| formula | space group | system | method | result |
|---|---|---|---|---|
| FeCs3Se2I2 | Immm, orthorhombic | - | r2SCAN+rVV10 | magnetic moment 0.00 μB per atom |
| Re4GdGeSi | Cmmm, orthorhombic | - | r2SCAN | density 14.56 g/cm³; energy above competing phases 23 meV/atom; cohesive energy 6.48 eV/atom; states at Fermi level 0.53 per eV per atom |
| BiBO3 | R3m, rhombohedral | - | r2SCAN+rVV10 | density 7.44 g/cm³; energy above competing phases 50 meV/atom; cohesive energy 5.47 eV/atom |
| RbNa2NiF6 | P-1 | - | r2SCAN+U | density 3.76 g/cm³; energy above competing phases 20 meV/atom |
| Ir6MoU | P4/mmm, tetragonal | - | r2SCAN | formation energy -0.43 eV per atom |
| Mn3Li4K2S6 | Cmm2, orthorhombic | - | r2SCAN | volume 20.7 Å³ per atom |
| Zn3Fe | Pm-3m, cubic | u: 6.4, j: 0.41, double counting: fixed, kelvin: 600 | PBEsol+DMFT at 600 K with U = 6.4 eV, J = 0.41 eV and a fixed double counting | magnetic ions' share of the states at the poorer edge of the gap by DMFT, taken as 0 if there is no gap or a wide band sets it 0.0 % |
| ordered K1.5Na0.5O | Ibam, orthorhombic | - | PBE | formation energy -1.02 eV per atom |